Simulation summary

nickel (Fm3̄m), adsorbed S* on the (111) facet, unreconstructed, with the A step (close-packed, with a square microfacet), on the vicinal (557) surface with terraces 12.0 Å wide, one S per 7.3 Å of step, with S at the step, bonded to 2 Ni of the step's foot, 2 Ni of the step's edge and 1 Ni of the terrace by r2SCAN+rVV10 on rescaled PBEsol geometries -> magnetic moment on the S atom 0.1 μB